Simulation summary

Within GGA-PBE, the (0 0 1) face of BaNi2Si2 (I4/mmm, #139) (nonmagnetic calculation) is found to have a surface energy of 0.78 J/m2.